Crystal, Case, Theory, Remark, Result
reaction SiCl2⁺(g) → SiCl⁺(g) + Cl(g), -, ωB97M-V//ωB97X-D3(BJ), not checked against measurements, 0 K dissociation energy 2.04 eV
VBr + Br⁺ + 2e⁻ channel in the electron ionization of gas-phase VBr2, -, B2GP-PLYP-D3(BJ)//ωB97X-D3(BJ), not checked against measurements, "Eth (thermochemical, 0 K) 15.82 eV"
F_O defect in a-Ga-Zn-O (Ga/Zn = 1/2), "at an O site originally bonded to Zn at 1.95 Å, Zn at 1.97 Å, Zn at 2.00 Å, Zn at 2.02 Å, Fermi level at the conduction band minimum, against ½F2 and ½O2", HSE, a learned potential made the glass; not checked against measurements; one site in one model; includes a lasting rearrangement of the glass, formation energy at charge -1 0.76 eV
a-In–Ga–Zn–O with cation ratio In:Ga:Zn = 2:3:1, "O atom (bonded to 2 Ga and 1 Zn at 1.84 to 1.92 Å), defect-free, quenched sample 2", LAK on r2SCAN geometries, such values missed their lab check; a learned potential made the glass, oxygen-17 quadrupolar coupling C_Q 4.75 MHz
InMe3 adsorbed on β-Si3N4(0001) with 6.0 F and 6.0 NH per nm², "coverage 0.67 per nm², intact", r2SCAN+rVV10, -, shortest In-F bond length between adsorbate and surface 2.49 Å; largest Δr(In–C) upon adsorption 0.018 Å
gaseous CF2BrCF2Br, "name: 1,2-dibromotetrafluoroethane", ωB97M-V//ωB97X-D3(BJ), -, vertical ionisation energy (VIE) 11.35 eV; adiabatic IE 10.54 eV
iodine loss from adsorbed SiFI (SiFI* → SiF* + I*) on the Si/Ti-terminated C54-TiSi2(131) slab with bulk axes a < b < c, -, RPBE//rev-vdW-DF2, no saddle was found on the path, "barrier along the proposed path, relative to the adsorbed reactant 0.07 eV"
gaseous LaCl, -, ωB97M(2)//PBE0-D3(BJ), a ground state's spin is unsure, E(triplet) − E(singlet) 13.0 kJ/mol
amorphous SiO2 surface with 4.1 OH groups per nm², "band of the Si-O stretch of OH bonded to Si (mixed with the bend of OH bonded to Si; the higher in wavenumber of 2 such; one mode per cell) at the reacting site after the step O-H* + SiMe3Cl → O-SiMe3* + HCl, 1.5 nm² cell", GGA-PBEsol, "not checked against measurements; one small patch, and a learned potential made the glass; the product may have lower forms", infrared band strength per cell for out-of-plane polarisation 96 km/mol
the gas-phase dissociative ionization e⁻ + MoCp2(NH2) → MoCp(NH2)⁺ + Cp + 2 e⁻, -, B2GP-PLYP-D3(BJ)//ωB97X-D3(BJ), not checked against measurements, "Eth (thermochemical, 0 K) 9.75 eV"
a-In-Ga-O (cation ratio In:Ga = 1:1), "O atom (neighbours In at 2.06 Å (which has 5 O), In at 2.08 Å (6 O), In at 2.14 Å (6 O)), defect-free, quenched sample 4, 1 eV broadening, energy scale calibrated to ZnO's measured peak", r2SCAN with half a core hole, such values missed their lab check; a learned potential made the glass, "leading-edge position of the O K-edge XAS at σ_abs = 0.25 Mb 531.28 eV; O K-edge XAS intensity-weighted average energy (IWAE, 528–548 eV) 538.37 eV; energy of the 1st of 4 peaks in the oxygen K-edge X-ray absorption spectrum 533.2 eV; O K-edge absorption peak energy (2nd of 4 peaks) 536.0 eV; oxygen K-edge NEXAFS peak position (3rd peak out of 4) 538.7 eV; position of the 4th of 4 absorption peaks at the O K edge 545.7 eV"
a-InGaZnO4 cooled at a rate of 3 × 10¹² K/s, "O atom (neighbours Zn at 1.92 Å (which has 4 O), In at 2.06 Å (6 O), In at 2.16 Å (6 O); 2.36 Å from the defect) at interstitial H (charge 0; as H on metal; nearest metals Zn at 1.7 Å, Ga at 2.1 Å, Ga at 2.6 Å, In at 2.9 Å and In at 3.3 Å)", LAK on r2SCAN geometries, a learned potential made the glass; the structure isn't a minimum in HSE06; this form is never the stable one in HSE06, s contribution to the local spin moment in the PAW sphere 0.006 electrons; on-site p spin magnetisation within the PAW radius 0.143 electrons